Calculated properties

r2SCAN meta-GGA run on Cu4PtPd2 [#71] finished: average volume per atom = 13.5 Å³/atom
HSE06 hybrid DFT run on RbSc(CO3)2 [C2/c] finished: computed energy band gap = 5.70 eV
r2SCAN+U run on BaIn2CrF8 [P-1] finished: V_zz at the Ba nucleus = -7.31 ×10²¹ V/m², η of the EFG at Ba = 0.17, size of the Ba NMR quadrupolar coupling C_Q = 41.7 MHz, highest-frequency Ba NQR line = 21.0 MHz, V_zz at the In nucleus = -23.7 ×10²¹ V/m², η of the EFG at In = 0.28
r2SCAN meta-GGA run on BaBO2(OH) [P21/c] finished: mean net atomic charge of Ba from Bader analysis = 1.66 e, mean net atomic charge of H from Bader analysis = 0.64 e, mean net atomic charge of B from Bader analysis = 2.40 e, mean net atomic charge of O from Bader analysis = -1.56 e